Crystal	Space group	System	Method	Result
S4Se2W3	-	nanosheet, +1.2% biaxial strain in its plane	r2SCAN	mean distance to the nearest neighbour 2.444 Å; height between the outermost atoms 3.260 Å; shortest distance from W to its first shell of neighbours 2.406 Å; longest distance from W to its first shell of neighbours 2.543 Å
S	P3_121	-	PBE+D3(BJ)+SOC	lowest optical phonon at the zone centre (negative if imaginary) 157.6 cm⁻¹
ordered Sn0.5Si0.5O2	Cmmm	-0.5% biaxial strain in the (001) plane	rigid-ion Morse (force field)	energy relative to the unstrained cell 0.781 meV/atom; mean in-plane stress, positive in tension -2.492 GPa
Sc4HfZrO10	Amm2	-1.5% biaxial strain in the (001) plane	MACE-MPA-0+D3(BJ) (machine-learned potential)	volume 13.4 Å³ per atom